First-principles data

r²SCAN gives Zr2Ti3Sn4 (P21/c) an incompressibility of 113 GPa.
r²SCAN predicts that ScNiSn (Pnma) has an abs. cross section per particle volume (small sphere in water, 400–700 nm) of 16 μm²/μm³ and an abs. cross section per particle volume (small sphere in water, 700–1350 nm) of 6.7 μm²/μm³.
r2SCAN+U predicts that BaMnO(BO3) (Pnma) has a Nv at 300 K of 3.2e+19 per cm³, a ΔE to next VB (same spin) of 0.33 eV and a magnitude of the VBM offset between spin channels of 1.11 eV.
r²SCAN predicts that Rh3Sn7 (Im-3m) has a DOS at the Fermi level (SOC included) of 0.38 per eV per atom.